Computed values

Within HSE06 ΔSCF, an O atom (bonded to 2 Ge at 1.74 to 1.78 Å with an angle of 140°; 3.7 Å from the defect's centre; 1.8 Å into the amorphous GeO2 from the interface) at a Ge dangling bond (backed by three Ge) (charge 0; spin moment 1 μB; 0.8 Å into the Ge from the interface) in a stack of GeO2 on Ge(001) (remark: atoms' shifts narrowly missed their lab check; one small model of the interface; the mean of any spin-split line) is found to have an O 1s CLS vs. mean BE inside defect-free a-GeO2 of -0.67 eV.

Within HSE06 ΔSCF, an O atom (bonded to 1 Si at 1.68 Å and 2 Al at 1.89 to 1.97 Å; 2.3 Å from the defect's centre; 0.6 Å into the amorphous SiO2 from the interface) at an O vacancy with added H (charge -1; 1.4 Å into the amorphous Al2O3 from the interface) in a stack of a-Al2O3 on a-SiO2 (remark: atoms' shifts narrowly missed their lab check; one small model of the interface; includes a wider rearrangement of the stack) is found to have an EB(O 1s, with defect) − EB(O 1s, same atom without defect) of 1.40 eV.

An O atom (bonded to H and C; donating an H bond to O) of intact adsorbed acetylacetone (enol) on (1-102) face of alpha-phase Al2O3, hydroxylated to 4.1 terminally bound and 4.1 bridge-bonded OH per nm² (coverage 0.82 per nm²) was studied in r2SCAN ΔSCF on r2SCAN+rVV10 geometries (remark: not checked against measurements; at best metastable, as a reacted form is lower), where its ΔBE of O 1s with respect to O bonded to H and C in isolated gas-phase acetylacetone equals -0.43 eV, its initial-state part of the O 1s shift (relative to O bonded to H and C in gaseous Hacac) equals 0.72 eV and its final-state (screening) part of the O 1s shift (relative to O bonded to H and C in gaseous Hacac) equals -1.15 eV.

Within LAK ΔSCF on r2SCAN geometries, an O atom (neighbours In at 2.00 Å (which has 5 O), In at 2.08 Å (6 O), In at 2.11 Å (5 O)) in In2O3 with an amorphous structure (defect-free, quenched sample 7) (remark: not checked against measurements; a learned potential made the glass) is found to have a core-electron binding energy shift ΔCEBE of O 1s from the O mean in the defect-free film of -0.55 eV.

An O atom (bonded to P, and to Zr of the surface) of intact adsorbed BuPO3H2 on hydroxylated monoclinic ZrO2(-111) surface (4.5 bridging OH/nm²) (coverage 0.75 per nm²) was studied in PBEsol ΔSCF on r2SCAN+rVV10 geometries (remark: not checked against measurements; at best metastable, as a reacted form is lower), where its core-level O 1s binding-energy shift (relative to O bonded to P in gaseous BuPO3H2) equals -0.80 eV.

Within PBEsol ΔSCF on HSE06 geometries, an O atom (bonded to 2 Al at 1.74 to 1.82 Å and 1 Ga at 1.83 Å; 4.8 Å from the defect's centre; 0.2 Å into the amorphous Al2O3 from the interface) at an O vacancy (charge 0; 0.2 Å into the amorphous InGa3Zn2O8 from the interface) in a stack of a-Al2O3 on a-InGa3Zn2O8 (remark: atoms' shifts narrowly missed their lab check; one small model of the interface) is found to have an O 1s CLS vs. mean BE inside defect-free a-Al2O3 of -0.04 eV, an initial-state component of the O 1s binding-energy shift, referenced to the average peak position inside the pristine a-Al2O3 of 0.19 eV and a ΔBE(O 1s), final-state component, w.r.t. avg. BE inside defect-free a-Al2O3 of -0.23 eV.

Within HSE06 ΔSCF on r2SCAN geometries, an O atom (neighbours Ga at 1.87 Å (which has 5 O), Ga at 1.92 Å (5 O), In at 2.10 Å (5 O)) in amorphous In-Ga-Zn-O (In:Ga:Zn = 1:4:1) (defect-free, quenched sample 8) (remark: not checked against measurements; a learned potential made the glass) is found to have a core-electron binding energy shift ΔCEBE of O 1s from the O mean in the defect-free film of -0.28 eV.

Within HSE06 ΔSCF on r2SCAN geometries, an O atom (neighbours Ga at 1.94 Å (which has 4 O), Ga at 1.95 Å (4 O), Ga at 2.17 Å (5 O), In at 2.25 Å (5 O)) in a-In-Ga-O (cation ratio In:Ga = 1:1) (defect-free, quenched sample 8) (remark: not checked against measurements; a learned potential made the glass) is found to have a core-electron binding energy shift ΔCEBE of O 1s from the O mean in the defect-free film of 0.83 eV.